crystal  space group  case  functional  calculated E_g^dir [eV]
SrPdSb2O6  R3  on the lattice of SrPdBi2O6  DD-PBE0  1.546